{"formula": "cubic MgCd3O4", "sg": "Pm-3m", "xc": "DFT-PBE", "density of states within about 0.4 eV of the Fermi energy [states/eV per atom]": 0.025}
{"formula": "Zr3Ru3VSi2", "sg": "P-62m", "xc": "DFT-r2SCAN", "density of states within about 0.4 eV of the Fermi energy [states/eV per atom]": 0.556}
{"formula": "CaCuP", "sg": "P63/mmc", "case": "Mg substituting for Cu, 1 in 8", "xc": "DFT (LDA)", "density of states within about 0.4 eV of the Fermi energy [states/eV per atom]": 0.316}
{"formula": "orthorhombic Zr2TaNbN4", "sg": "Pmm2", "case": "Sc on the Zr site (Sc_Zr) (site 1 of 2), 12.5% Sc", "xc": "vdW-DF-C09", "density of states within about 0.4 eV of the Fermi energy [states/eV per atom]": 0.346}
{"formula": "orthorhombic CrWCN", "sg": "Pmm2", "case": "vanadium on the Cr site, 25% V", "xc": "r2SCAN+rVV10", "density of states within about 0.4 eV of the Fermi energy [states/eV per atom]": 0.349}
{"formula": "orthorhombic TaNbW6Si6Ge2", "sg": "Fmm2", "xc": "rSCAN", "density of states within about 0.4 eV of the Fermi energy [states/eV per atom]": 0.554}
{"formula": "cubic V", "sg": "Im-3m", "xc": "DFT-PBE", "density of states within about 0.4 eV of the Fermi energy [states/eV per atom]": 1.655}
{"formula": "HfTiN2", "sg": "Pmmn", "case": "V substituting for Ti, 1 in 8", "xc": "DFT-r2SCAN", "density of states within about 0.4 eV of the Fermi energy [states/eV per atom]": 0.355}